compound & symmetry & functional & result & experimental value \\
\hline
zinc-blende AlP & #216 & r2SCAN & mass density 2.34 g/cc; energy relative to competing phases -587 meV atom⁻¹; cohesive energy (E_coh) 4.23 eV per atom & density = 2.4 g/cm³ (cubic, 300 K), cohesive energy = 4.2 eV per atom (zincblende) \\
Li₃N₄O₃P₃ & #174 & r2SCAN & mass density 2.71 g/cc; cohesive energy (E_coh) 4.76 eV per atom & - \\
AcAg₂Ba & #11 & r2SCAN & mass density 7.17 g/cc; energy relative to competing phases 18 meV atom⁻¹; cohesive energy (E_coh) 3.07 eV per atom; total density of states (TDOS) at EF 0.80 per eV per atom & - \\
As₂Sn₂Sr & #166 & r²SCAN+rVV10 & mass density 5.73 g/cc; energy relative to competing phases -30 meV atom⁻¹; cohesive energy (E_coh) 3.65 eV per atom; total density of states (TDOS) at EF 0.02 per eV per atom & - \\
ZrAlSb & P4/nmm & r²SCAN+rVV10 & mass density 6.07 g/cc; energy relative to competing phases 188 meV atom⁻¹; cohesive energy (E_coh) 4.63 eV per atom; total density of states (TDOS) at EF 0.59 per eV per atom & - \\
Cl₆GaRh & #43 & r2SCAN & mass density 3.46 g/cc; energy relative to competing phases -6 meV atom⁻¹; cohesive energy (E_coh) 3.09 eV per atom & - \\
BiClS & #166 & r²SCAN+rVV10 & mass density 5.86 g/cc; energy relative to competing phases 95 meV atom⁻¹; cohesive energy (E_coh) 3.05 eV per atom & BiClS (Pnma): density = 6.04 g/cm³ (298 K, X-ray) \\
BaHNaTe & #187 & r²SCAN+rVV10 & mass density 4.62 g/cc; energy relative to competing phases 42 meV atom⁻¹; cohesive energy (E_coh) 3.21 eV per atom & - \\
LaPbSbTh & #160 & r2SCAN & mass density 8.40 g/cc; energy relative to competing phases 18 meV atom⁻¹; cohesive energy (E_coh) 4.80 eV per atom; total density of states (TDOS) at EF 0.18 per eV per atom & - \\
PdGe2Te3Se & R-3m & r2SCAN & mass density 6.57 g/cc; cohesive energy (E_coh) 3.21 eV per atom; total density of states (TDOS) at EF 0.566 per eV per atom & - \\
CuLiSe & #129 & r2SCAN & mass density 4.99 g/cc; energy relative to competing phases 79 meV atom⁻¹; cohesive energy (E_coh) 3.38 eV per atom & - \\
Cl₄Cs₂Pd & #139 & r²SCAN+rVV10 & mass density 3.39 g/cc; energy relative to competing phases 11 meV atom⁻¹; cohesive energy (E_coh) 3.29 eV per atom & Cl4Cs2Pd (tetragonal, P4/mmm): density = 3.39 g/cm³ \\
MnSbTa & #216 & r2SCAN & mass density 10.79 g/cc; energy relative to competing phases 156 meV atom⁻¹; cohesive energy (E_coh) 4.62 eV per atom; total density of states (TDOS) at EF 0.31 per eV per atom & - \\
AsSi₃Ta₅ & #2 & r²SCAN+rVV10 & mass density 12.26 g/cc; energy relative to competing phases 161 meV atom⁻¹; cohesive energy (E_coh) 7.08 eV per atom; total density of states (TDOS) at EF 0.43 per eV per atom & - \\
Ca₂RhSi₂ & #12 & r2SCAN & mass density 3.87 g/cc; energy relative to competing phases 49 meV atom⁻¹; cohesive energy (E_coh) 4.55 eV per atom; total density of states (TDOS) at EF 0.38 per eV per atom & - \\
Ba₂MgMoO₆ & #225 & r²SCAN+rVV10 & mass density 6.21 g/cc; energy relative to competing phases -49 meV atom⁻¹; cohesive energy (E_coh) 5.90 eV per atom & - \\